Simulation summary

| crystal | symmetry | case | functional | remark | result |
|---|---|---|---|---|---|
| Ir₃Ca₅O₁₂ | P6̄2m | Pb_Ir, 1 in every 6 substituted | DFT-r2SCAN | - | lattice parameter a 9.414 angstrom; unit cell dimension c 3.227 angstrom; mean dopant-site bond length (CN = 6) 2.190 angstrom; per-atom volume change ΔV/V0 2.114 % |
| Mg3MnO4 | I4/mmm | (100) surface, 4.3 Å film | DFT-HSE06 | not the ground state | maximum local spin moment 4.365 μ_B |